Calculated properties

[r2SCAN] Ba4Hf3SnO12 [P4/mmm]: density ρ = 8.012 g/cm3, mean distance to the closest neighbouring atom = 2.249 Å, lattice parameter along the a axis = 4.171 Å, unit-cell parameter c = 16.62 Å, mean distance d_avg of the 4 nearest atoms from the Sn site = 2.067 Å
[r2SCAN] ordered AlP0.25As0.5Sb0.25 [P-42m], uniaxially strained by +1.2% along [110]: lowest ω_opt(Γ) (< 0 if imaginary) = 93.64 cm-1, direction-averaged lattice contribution to the thermal conductivity at 300 K = 44.20 W m-1 K-1, κL (⊥ c, 300 K) = 43.51 W m-1 K-1, c-axis phonon thermal conductivity κph at T = 300 K = 45.58 W m-1 K-1, average lattice thermal conductivity of the isotopically pure crystal at 300 K = 45.28 W m-1 K-1
[HSE06] LaNi2In [R-3m] (remark: without LO-TO splitting): highest Γ-point phonon frequency = 206 cm-1
[PBEsol] InGa2NAs2 [Imm2] (remark: without LO-TO splitting): highest Γ-point phonon frequency = 434 cm-1
[PBEsol] Ta2Ti2GeSi [P4mm]: ΔHf = -0.6 eV/atom
[r2SCAN] stannite-type Cu2HgSnSe4, uniaxially strained by +1% along [110]: mean transverse strain ε_trans = -0.330 %
[PBEsol] V4GaGe [P4/mmm] (remark: without LO-TO splitting): highest Γ-point phonon frequency = 333 cm-1
[PBEsol] SrTiN2 [P4/nmm]: volume per atom = 14 A^3/atom
[HSE12s+SOC] HfPdCuGa2 [I-4m2], keeping the HfPdCuSi2 lattice: electronic density of states near the Fermi level (within about 0.2 eV) = 0.475 states/eV per atom
[HSEsol] K2PdS2 [Cmc21]: computed smallest valence-to-conduction band gap at the same k-point = 2.746 eV, hole effective mass (harmonic mean over directions) = 1.362 m0
[PBEsol] KLaTi2O6 [C2/m], +2% uniaxial strain along [010], other dimensions held: computed Eg = 3.5 eV
[r2SCAN] InGa5BAs7 [R3m]: volume per atom = 22 A^3/atom
[HSE06] Hg4SSeTe2 [R3m]: computed Eg = 0.0 eV
[PET-MAD-S 1.6+D3(BJ) (machine-learned potential)] In5N2P3 [R3m]: C44 = 30.41 GPa, Hill-averaged Poisson ratio = 0.317, empirically predicted hardness HV = 5.473 GPa, speed of sound (longitudinal, polycrystalline) = 4.963 km/s, transverse sound velocity vt of the polycrystalline aggregate = 2.571 km/s, elastic Debye temperature θD = 310.3 K
[LDA] RhPt2Pd [P4/mmm]: volume per atom = 14 A^3/atom
[HISS] CuIn3P2Te2 [P-4m2]: me* = 0.10 m0
[MS-PBEl] V2Co3Ni [Cmmm], at a pressure of 10 GPa: electronic density of states near the Fermi level (within about 0.2 eV) = 1.096 states/eV per atom
[PBEsol] Cu2NiSiO4 [P2/m], uniaxially strained by -1.6% along [001]: volume per atom = 10 A^3/atom
[PBEsol] Ca2AgAuO4 [C2/m] (remark: doubtful): εs = 18
[r2SCAN] VFe3O6 [R3] (remark: not the ground state; doubtful): volume per atom = 10 A^3/atom
[PET-OMat-S (machine-learned potential)] fluorite-type cobalt disilicide [Fm-3m], applied [110]–[001] shear of +4.5%: lowest ω_opt(Γ) (< 0 if imaginary) = 306.8 cm-1
[PBEsol] ordered Ba0.5Ca0.5CuP [P-3m1] (remark: without LO-TO splitting): highest Γ-point phonon frequency = 280 cm-1
[SevenNet-0 (machine-learned potential)] AgInSeTe [I212121]: volume per atom = 32 A^3/atom
[HSE06] manganese distannide [P4/mmm] (remark: not the ground state; without LO-TO splitting): highest Γ-point phonon frequency = 191 cm-1